DFT results

r2SCAN+U predicts that MnAs2O6(0001) surface [P-31m, #162] has a surface energy of 0.96 J/m2.

DFT-r2SCAN gives the (110) surface of L12 Cu3Ag [Pm-3m] a surface energy of 1.46 J/m2.